Computed values

compound & space group & case & theory & remark & result \\
\hline
Mo5Ag & P2/m & (100) surface, 8.0 Å film & r2SCAN & - & density of states within about 0.2 eV of the Fermi level 0.710 states/eV per atom \\
Pt3Ni & Pmmm & - & r2SCAN & - & density of states within about 0.2 eV of the Fermi level 1.116 states/eV per atom; mean Fermi velocity 3.510 10⁵ m/s; spin polarisation near the Fermi level -43.89 %; largest spin moment on one atom 1.014 μB \\
MgIrRhAl & F-43m & (110) surface, 8.5 Å film & vdW-DF2 & doubtful & density of states within about 0.2 eV of the Fermi level 0.662 states/eV per atom \\
Mg$_3$YCu$_3$ & - & (0001) surface slab, about 9 Å thick (on the ordered crystal's own axes) & HSE12s & - & density of states within about 0.2 eV of the Fermi level 0.491 states/eV per atom \\
Sc$_2$ZrN$_3$ & - & (001) surface slab, about 10 Å thick ({110} on the underlying cubic axes), with Y for the outermost Sc & HSE06 & - & density of states within about 0.2 eV of the Fermi level 0.374 states/eV per atom \\
tetragonal Sr$_8$Ag & I4/mmm & - & r2SCAN & - & density of states within about 0.2 eV of the Fermi level 1.046 states/eV per atom \\
hexagonal Rh$_3$Sn & P6$_3$/mmc & (10$\bar{1}$0) surface, 4.8 Å film & r2SCAN+SOC & - & density of states within about 0.2 eV of the Fermi level 1.115 states/eV per atom \\
hexagonal PdSn & P6$_3$/mmc & (10$\bar{1}$0) surface, 10.6 Å film & optB88-vdW & - & density of states within about 0.2 eV of the Fermi level 0.493 states/eV per atom \\
orthorhombic BaIrP & Cmce & (001) surface, 15.4 Å film & HSE06 & - & density of states within about 0.2 eV of the Fermi level 0.489 states/eV per atom \\
tetragonal Ta$_3$Mo & P4/nmm & - & HSE06 & - & density of states within about 0.2 eV of the Fermi level 0.941 states/eV per atom \\
V$_3$C & - & (100) surface slab, about 8 Å thick, with Nb for the outermost V & PBEsol & - & density of states within about 0.2 eV of the Fermi level 0.727 states/eV per atom \\
tetragonal Zn$_2$In$_3$ & P4/mbm & (100) surface, 10.8 Å film & r2SCAN+SOC & doubtful & density of states within about 0.2 eV of the Fermi level 0.448 states/eV per atom \\